Simulation summary

At the transition-state theory on HSE06-D3(BJ)//r2SCAN+rVV10 level, bis(cyclopentadienyl)ruthenium adsorbed on Cl-terminated α-cristobalite SiO₂(101) (4.9 Cl/nm²) (1.63 nm² cell, gas at 10 Pa) (remark: not checked against measurements) shows a log₁₀ of the equilibrium fractional surface coverage of the undissociated molecule at 250 °C, reactions excluded of -7.9.

According to transition-state theory on r2SCAN+rVV10, MoCl5 adsorbed on a full inhibitor layer of (dimethylamino)dimethyl(octyl)silane (bound by SiMe2(nOct)(NMe2) → SiC12H28N* + ½ H2; 2.6 per nm²), less one molecule per cell, on bare Mo(110) (1.54 nm² cell, gas at 10 Pa) (remark: not checked against measurements; the inhibitors move aside, over an unknown barrier; with estimated vibrations) has a log₁₀ of the equilibrium fractional surface coverage of the undissociated molecule at 400 °C, reactions excluded of 0.0.

At the transition-state theory on HSE06-D3(BJ)//r2SCAN+rVV10 level, tetrakis(tert-butoxo)hafnium adsorbed on chlorinated m-HfO₂(-111) (2.3 terminal Cl/nm², 6.9 bridging Cl/nm²) (1.31 nm² cell, gas at 10 Pa) (remark: not checked against measurements; includes the strain of a crowded layer) shows a log₁₀ of the equilibrium fractional surface coverage of the undissociated molecule at 250 °C, reactions excluded of -4.6.

According to transition-state theory on rev-vdW-DF2//r2SCAN+rVV10, bis(cyclopentadienyl)nickel adsorbed on a full inhibitor layer of butanethiol (bound by BuSH → C4H9S* + ½ H2; 5.6 per nm²), less one molecule per cell, on bare (100) face of TiN (1.78 nm² cell, gas at 10 Pa) (remark: not checked against measurements; the reference layer relaxed to a lower form; with estimated vibrations) has a log₁₀ of the equilibrium fractional surface coverage of the undissociated molecule at 250 °C, reactions excluded of -9.6.

According to transition-state theory on HSE06-D3(BJ)//r2SCAN+rVV10, H2 adsorbed on MoO₂(acac)2-exposed amorphous TiO₂ (4.1 OH·nm⁻²) carrying O-MoO₂(acac)* from reaction with O-H*, with Hacac released (1.46 nm² cell, gas at 10 Pa) (remark: not checked against measurements; one patch of a glass that a learned potential made; the precursor's own reaction is doubtful) has a log₁₀ of the equilibrium fractional surface coverage of the undissociated molecule at 250 °C, reactions excluded of -7.9.

At the transition-state theory on ωB97M-V//r2SCAN+rVV10 level, tricarbonyl(trimethylenemethane)ruthenium adsorbed on a full inhibitor layer of aniline (bound by aniline → aniline*; 0.9 per nm²) on amorphous Al₂O₃ slab terminated by 7.2 F per nm² (1.11 nm² cell, gas at 10 Pa) (remark: not checked against measurements; one patch of a glass that a learned potential made; the slab has a lower form; with estimated vibrations) shows a log₁₀ of the equilibrium fractional surface coverage of the undissociated molecule at 250 °C, reactions excluded of -7.3.

At the transition-state theory on optB88-vdW//r2SCAN+rVV10 level, tetrakis(dimethylamido)hafnium adsorbed on a full inhibitor layer of aniline (bound by aniline → C6H6N* + ½ H2; 3.9 per nm²), less one molecule per cell, on bare c-TaN(100) (distorted) (1.54 nm² cell, gas at 10 Pa) (remark: not checked against measurements; its electronic state is in doubt; the ideal slab's distortion is peculiar to this cell; with estimated vibrations) shows a log₁₀ of the equilibrium fractional surface coverage of the undissociated molecule at 250 °C, reactions excluded of -4.0.

According to transition-state theory on r2SCAN+rVV10, WF6 adsorbed on a full inhibitor layer of butanethiol (bound by BuSH → C4H9S* + ½ H2; 6.1 per nm²), less one molecule per cell, on W (110), bare (1.48 nm² cell, gas at 10 Pa) (remark: not checked against measurements; the inhibitors move aside, over an unknown barrier; the reference layer relaxed to a lower form; with estimated vibrations) has a log₁₀ of the equilibrium fractional surface coverage of the undissociated molecule at 400 °C, reactions excluded of -0.1.

At the transition-state theory on optB88-vdW//r2SCAN+rVV10 level, bis(hexafluoroacetylacetonato)copper adsorbed on non-crystalline Si₃N₄ with 4.3 surface NH₂ and 4.3 surface NH per square nanometer (2.33 nm² cell, gas at 10 Pa) (remark: not checked against measurements; a lower, reacted state exists; one patch of a glass that a learned potential made; the slab has a lower form) shows a log₁₀ of the equilibrium fractional surface coverage of the undissociated molecule at 250 °C, reactions excluded of 0.0.

At the transition-state theory on optB88-vdW//r2SCAN+rVV10 level, bis(ethylcyclopentadienyl)ruthenium adsorbed on a full inhibitor layer of octylphosphonic acid (bound by OctPO3H2 → PC8H18O3* + ½ H2; 5.7 per nm²), less one molecule per cell, on bare Ru(0001) (1.57 nm² cell, gas at 10 Pa) (remark: not checked against measurements; the reference layer relaxed to a lower form; with estimated vibrations) shows a log₁₀ of the equilibrium fractional surface coverage of the undissociated molecule at 250 °C, reactions excluded of -6.1.

At the transition-state theory on optB88-vdW//r2SCAN+rVV10 level, bis(acetylacetonato)dioxomolybdenum adsorbed on Cu (111), bare (1.48 nm² cell, gas at 10 Pa) (remark: not checked against measurements) shows a log₁₀ of the equilibrium fractional surface coverage of the undissociated molecule at 250 °C, reactions excluded of -0.3.

At the transition-state theory on optB88-vdW//r2SCAN+rVV10 level, H2 adsorbed on AlN(0001) terminated by 75% Al-NH₂ and 25% Al-NH₃, following the surface step N-H(s) + MoO₂Br₂ → N-MoO₂Br(s) + HBr (1.00 nm² cell, gas at 10 Pa) (remark: not checked against measurements; the polar slab has an unscreened field; the precursor's own reaction is doubtful) shows a log₁₀ of the equilibrium fractional surface coverage of the undissociated molecule at 250 °C, reactions excluded of -7.3.